Pnma SnSe(100) on Pn-3m Cu2O(110) by r2SCAN+rVV10 → shortest nearest-neighbor distance across the interface 2.26 Å
face-centered cubic Ag(111)/rhombohedral RhF3(0001) interface, coincidence cell 2 by r2SCAN+rVV10 → shortest nearest-neighbor distance across the interface 2.30 Å, interface dipole potential step ΔV -2.70 eV